Simulation summary

According to GGA-PBEsol, GeSi2N4 (Imma) has an average electron effective mass of 0.32 mₑ.

According to r²SCAN, RuRhAl2 (Pm, monoclinic) has a ΔEf of -1.00 eV per atom.

At the GGA-PBE level, SrTaSn2Si2 (Amm2) shows a density of states within about 0.2 eV of the Fermi energy of 0.542 states/eV per atom.

According to PET-OMat-S (machine-learned potential), Eu6AgIn (P-6m2, hexagonal) (remark: without LO-TO splitting) has a highest-frequency Γ mode without LO–TO splitting of 98 cm-1.

According to LAK, MoS2 (P2_1/m, monoclinic) has a density of states within about 0.4 eV of the Fermi energy of 0.277 states/eV per atom.

At the HSE06@PBE level, tetragonal ZrO2 (-1.5% uniaxial strain parallel to [001]) shows a computed band gap of 5.93 eV. Experimentally, unstrained ZrO2 (tetragonal, P42/nmc) has a band gap of 5.8 eV.

At the GGA-PBE level, Ba2Sr2MoRuO8 (Amm2, orthorhombic) (+1% (001) biaxial strain) (remark: doubtful: the gap is so narrow that the bands may be inverted) shows a directionally averaged hole effective mass (harmonic mean) of 2.036 mₑ.

According to LDA, GaAlAs2 (F-43m) (remark: doubtful: it includes the strain energy of another functional's geometry) has an energy relative to the ordered R3m structure of 0.021 meV per atom.

According to MACE-MPA-0 (machine-learned potential), MnRuNiGe (F-43m, cubic) has a lowest zone-center optical phonon frequency (negative if imaginary) of 169.8 cm-1.

At the GGA-PBE level, LaNi4Cu (P-6m2, hexagonal) (+0.5% uniaxial strain parallel to [0001]) (remark: doubtful) shows a net magnetic moment μ of 0.10 μB/atom.

According to GGA-PBE, PdAg5Sn2 (Pmm2, orthorhombic) (+1% (100) biaxial strain) (remark: doubtful) has a density of states within about 0.2 eV of the Fermi energy of 0.284 states/eV per atom and an E_strained − E_unstrained of 1.358 meV per atom.

At the GGA-PBEsol level, SnGeO4 (R-3m, rhombohedral) shows an average electron effective mass of 0.30 mₑ.

According to GGA-PBEsol, a two-dimensional (2D) nanosheet of WMoO6 (remark: doubtful) has a CBM depth below vacuum of 8.01 eV.

According to LDA, W2MoCrN4 (P-3m1, trigonal) (remark: doubtful) has a computed band gap of 0.00 eV.

According to HSE06@PBE, BaS (P6_3/mmc, hexagonal) (+1.6% uniaxial strain parallel to [1-100]) has a computed lowest direct band-gap energy E_dir of 3.344 eV. Measurements on unstrained BaS (phase not stated) find a smallest direct gap of 3.94 eV (2 K, at X).

According to GGA-PBEsol, AgCu2Al (F-43m) has a cell volume per atom of 13.5 Å^3/atom.

At the CHGNet 0.3.0 (machine-learned potential) level, HfC (P63/mmc) (at 10 GPa) shows a cell volume per atom of 12.7 Å^3/atom.

According to GGA-PBEsol, CuSbTe2 (P3m1, trigonal) has a cell volume per atom of 30.4 Å^3/atom.

At the GGA-PBEsol level, a two-dimensional (2D) nanosheet of SbVN2Cl2 shows an electron work function of 5.66 eV.

According to HSE06, Sb2TeSe (P3m1, trigonal) (remark: doubtful: the gap is so narrow that the bands may be crossed or inverted) has a computed band gap of 0.12 eV.

According to GGA-PBEsol, Cu2AlGaO4 (Imm2, orthorhombic) (-1% (001) biaxial strain) (remark: doubtful) has a directionally averaged hole effective mass (harmonic mean) of 3.563 mₑ.

According to PET-OMat-S+D3(BJ) (machine-learned potential), BaSrHf2O6 (P4/mmm, tetragonal) has a cell volume per atom of 14.3 Å^3/atom.

At the GGA-PBEsol level, CuAu-ordered AlGaN2 (-2% (001) biaxial strain) (remark: without LO-TO splitting) shows a highest-frequency Γ mode without LO–TO splitting of 713 cm-1.

According to LDA, CdZnSe2 (P-4m2) has an average electron effective mass of 0.05 mₑ.